Simulation summary

O vacancy holding one H in amorphous In-W oxide (In:W = 14:1), at EF = E_CBM, against ½O2 and ½H2 by HSE06 hybrid DFT (remark: a learned potential made the glass; not checked against measurements; single trapped electrons weren't searched, and may be lower in hybrids) → standard deviation of the site-dependent formation energy for the charge state q = +1 0.37 eV
interstitial H in amorphous In-Hf-Zn oxide (In:Hf:Zn = 3:1:2), Fermi level at the conduction band minimum, against ½H2 by r2SCAN meta-GGA (remark: a learned potential made the glass; not checked against measurements; some of its traps are shallow in r2SCAN, and may ionise in a larger cell) → standard deviation of the site-dependent formation energy for the charge state q = -1 0.31 eV